DFT results

[HISS+SOC] stannite Cu2CdSiTe4, +1% equibiaxial strain in (110): computed smallest direct gap = 1.415 eV, energy relative to the unstrained cell = 1.728 meV/atom, mean in-plane stress, positive in tension = 0.987 GPa
[PET-OMat-S (machine-learned potential)] Nb5In3 (Cmmm): shear modulus (Hill average) = 53.00 GPa, Young's modulus (Hill average) = 140.6 GPa, Poisson's ratio (Hill average) = 0.327, longitudinal speed of sound in a polycrystal = 4.878 km/s, transverse speed of sound in a polycrystal = 2.476 km/s, elastic Debye temperature = 307.4 K